Calculated properties

rutile SnO2 (P42/mnm, tetragonal), gold replacing tin, 1/8 substitution
functional: DFT-PBEsol
remark: doubtful
calculated largest energy gap near the Fermi level: 0.473 eV
observed: undoped SnO2 (P42/mnm): band gap 3.6 eV (bulk)

Ca5Ge3O11 (P-1, triclinic), tin replacing germanium (site 2 of 3), 1/6 substitution
functional: r2SCAN+D3(BJ)
remark: doubtful: the cell isn't fully relaxed
calculated largest energy gap near the Fermi level: 3.764 eV
calculated E_LUMO − E_HOMO: 3.764 eV

MgZn3Si2O8 (Imm2), neutral Zn vacancy (4-fold site), 28-atom cell
functional: DD-r2SCANH
calculated largest energy gap near the Fermi level: 3.541 eV
calculated E_LUMO − E_HOMO: 0.000 eV
total magnetization of the cell: 2 Bohr magnetons
maximum local spin moment: 0.441 Bohr magnetons

Zr4Sr4O11 (P1, triclinic)
functional: vdW-DF3-opt2
calculated largest energy gap near the Fermi level: 2.567 eV
calculated E_LUMO − E_HOMO: 0.311 eV